Compound, Case, Theory, Remark, "Fermi level, counted upwards from the conduction band minimum, at which the ion takes two electrons and parts into a neutral O vacancy and a distant ion (charge +1) [eV]"
"fluorine incorporated in place of oxygen in an amorphous oxide of In, Ga and Zn in the atomic ratio 1:1:2", "on a threefold-coordinated O site with Ga (1.84, 1.88 Å) and Zn (1.97 Å) neighbors in the pristine host", HSE06 hybrid DFT, a learned potential made the glass; not checked against measurements; one site in one model; includes a lasting rearrangement of the glass, 0.58
one F atom replacing one O atom in a-InGaZnO₄ at a reduced density of 4.75 g/cm³, "where the host O had bonds of 1.83 Å to Ga, 2.00 Å to Zn and 2.06 Å to In", DD-PBE0, a learned potential made the glass; not checked against measurements; one site in one model, -0.51